Computed values

[DFT (r2SCAN)] Zr8CN2 (C2/m): magnetic moment = 0.0 μB per atom
[r2SCAN+rVV10] Al5Sb3Te3 (Pmm2), (110) surface: E_surf = 0.7 J/m^2
[hybrid DFT (HSE06)] SrTeO3 (P21/c): calculated minimum direct band gap = 5.22 eV, density ρ = 5.02 g/cm^3, decomposition energy ΔE_d (compound minus competing phases) = -16 meV/atom; vs experiment: SrTeO3 (phase not stated): density = 4.82 g/cm³
[the study of a defect (r2SCAN+rVV10, against HSE06's band edges)] chalcopyrite AgGaTe2, Sb_Te: E_f(defect) at E_F = (E_V + E_C)/2 for the most favorable chemical potentials = 0.60 eV